Computed values

| Formula | Symmetry | Theory | Result |
|---|---|---|---|
| Li₂MnO₆Po | #34 | r2SCAN meta-GGA | Mn spin moment magnitude (with SOC) 2.44 Bohr magnetons |
| RbKPuO4 | Cmcm | r2SCAN+U | Pu spin moment magnitude (with SOC) 1.68 Bohr magnetons; net spin moment with SOC 1.85 μB per formula unit |
| LaYBi intermetallic | #63 | r2SCAN+rVV10 | La spin moment magnitude (with SOC) 0.16 Bohr magnetons; Y spin moment magnitude (with SOC) 0.33 Bohr magnetons; net spin moment with SOC 0.81 μB per formula unit |
| K₃Bi₂PuS₆ (potassium bismuth plutonium sulfide) | #12 | r2SCAN+rVV10 | Pu spin moment magnitude (with SOC) 4.57 Bohr magnetons |
| CrPt₆Al intermetallic | #123 | r2SCAN meta-GGA | Cr spin moment magnitude (with SOC) 3.15 Bohr magnetons; net spin moment with SOC 2.91 μB per formula unit |
| AgCrTe₄ (silver chromium telluride) | #10 | r2SCAN+rVV10 | Cr spin moment magnitude (with SOC) 3.10 Bohr magnetons |
| HfZrFe10 | Pmmm | r2SCAN meta-GGA | Hf spin moment magnitude (with SOC) 0.50 Bohr magnetons; Zr spin moment magnitude (with SOC) 0.62 Bohr magnetons; net spin moment with SOC 22.97 μB per formula unit |
| BaUI₆ (barium uranium iodide) | #9 | r2SCAN+rVV10 | U spin moment magnitude (with SOC) 1.95 Bohr magnetons; net spin moment with SOC 1.92 μB per formula unit |
| FrAmSe₄ (francium americium selenide) | #125 | r2SCAN+rVV10 | Am spin moment magnitude (with SOC) 5.87 Bohr magnetons; net spin moment with SOC 5.89 μB per formula unit |
| Li₄LaBi₂ intermetallic | #136 | r2SCAN meta-GGA | La spin moment magnitude (with SOC) 0.17 Bohr magnetons; net spin moment with SOC 0.77 μB per formula unit |
| NiPdPt2 | P4/mmm | r2SCAN meta-GGA | Ni spin moment magnitude (with SOC) 0.93 Bohr magnetons; Pd spin moment magnitude (with SOC) 0.20 Bohr magnetons; Pt spin moment magnitude (with SOC) 0.29 Bohr magnetons; net spin moment with SOC 1.61 μB per formula unit |
| NiIrSbO6 | P42nm | r2SCAN+U | Ni spin moment magnitude (with SOC) 1.67 Bohr magnetons; Ir spin moment magnitude (with SOC) 0.71 Bohr magnetons |
| Cs₃Tl₂PuO₆ (cesium thallium plutonium oxide) | #12 | r2SCAN meta-GGA | Pu spin moment magnitude (with SOC) 1.06 Bohr magnetons; net spin moment with SOC 0.96 μB per formula unit |
| Nb₂Se₂Te₄W | #160 | r2SCAN+rVV10 | Nb spin moment magnitude (with SOC) 0.43 Bohr magnetons |
| Ti₆Co₅Ir intermetallic | #71 | r2SCAN meta-GGA | Ti spin moment magnitude (with SOC) 0.15 Bohr magnetons; Co spin moment magnitude (with SOC) 1.47 Bohr magnetons; Ir spin moment magnitude (with SOC) 0.15 Bohr magnetons; net spin moment with SOC 5.46 μB per formula unit |
| Ta4CoSi | I422 | r2SCAN meta-GGA | Co spin moment magnitude (with SOC) 0.45 Bohr magnetons |
| MgFe₆Sn₆ intermetallic | #191 | r2SCAN meta-GGA | Fe spin moment magnitude (with SOC) 2.70 Bohr magnetons |
| BaLaPuO₆ (barium lanthanum plutonium oxide) | #163 | r2SCAN+U | Pu spin moment magnitude (with SOC) 1.13 Bohr magnetons; net spin moment with SOC 0.96 μB per formula unit |
| Sr3IrN3 | P63/m | r2SCAN meta-GGA | Ir spin moment magnitude (with SOC) 0.16 Bohr magnetons; net spin moment with SOC 0.79 μB per formula unit |
| Yb₄As₃ (ytterbium arsenide) | #220 | r2SCAN+rVV10 | Yb spin moment magnitude (with SOC) 0.13 Bohr magnetons; net spin moment with SOC 0.50 μB per formula unit |
| K₅PuO₅ (potassium plutonium oxide) | #15 | r2SCAN+U | Pu spin moment magnitude (with SOC) 2.57 Bohr magnetons; net spin moment with SOC 2.89 μB per formula unit |
| KCuPaTe3 | Cmcm | r2SCAN+rVV10 | Pa spin moment magnitude (with SOC) 0.97 Bohr magnetons |
| half-Heusler RhSbU | - | r2SCAN meta-GGA | U spin moment magnitude (with SOC) 1.77 Bohr magnetons |
| MnSc₂HfS₆ (manganese scandium hafnium sulfide) | #146 | r2SCAN meta-GGA | Mn spin moment magnitude (with SOC) 4.30 Bohr magnetons |
| Tl₃Mn₂VTe₆ (thallium manganese vanadium telluride) | #12 | r2SCAN+rVV10 | Mn spin moment magnitude (with SOC) 4.16 Bohr magnetons; V spin moment magnitude (with SOC) 2.34 Bohr magnetons; net spin moment with SOC 10.51 μB per formula unit |
| Li₂Tl₂USe₄ (lithium thallium uranium selenide) | #12 | r2SCAN+rVV10 | U spin moment magnitude (with SOC) 1.88 Bohr magnetons; net spin moment with SOC 1.92 μB per formula unit |
| Ir₂FeAl intermetallic | #225 | r2SCAN meta-GGA | Ir spin moment magnitude (with SOC) 0.56 Bohr magnetons; Fe spin moment magnitude (with SOC) 3.41 Bohr magnetons; net spin moment with SOC 4.53 μB per formula unit |
| Mo3Fe8Ir | P3m1 | r2SCAN meta-GGA | Ir spin moment magnitude (with SOC) 0.39 Bohr magnetons; net spin moment with SOC 20.40 μB per formula unit |
| Cr2Ni6Pt | C2/m | r2SCAN meta-GGA | Cr spin moment magnitude (with SOC) 2.52 Bohr magnetons |
| YbRu₂ intermetallic | #194 | r2SCAN meta-GGA | Yb spin moment magnitude (with SOC) 0.26 Bohr magnetons; net spin moment with SOC 0.90 μB per formula unit |
| LiTlUS₃ (lithium thallium uranium sulfide) | #63 | r2SCAN meta-GGA | U spin moment magnitude (with SOC) 1.78 Bohr magnetons; net spin moment with SOC 1.88 μB per formula unit |
| MnPt₆Sb (manganese platinum antimonide) | #123 | r2SCAN meta-GGA | Mn spin moment magnitude (with SOC) 4.19 Bohr magnetons |